According to r²SCAN+rVV10, Hg3HfTe2F6 (space group P-3m1) has an electrons per atom (filled shells, Hg 5d) of 9.9, a band centre from the valence band top (filled shells, Hg 5d) of -5.40 eV, an electrons per atom (filled shells, Hf 5d) of 1.5, a band centre from the valence band top (filled shells, Hf 5d) of -3.48 eV, an electrons per atom (filled shells, Te 5s) of 1.9 and a band centre from the valence band top (filled shells, Te 5s) of -10.17 eV.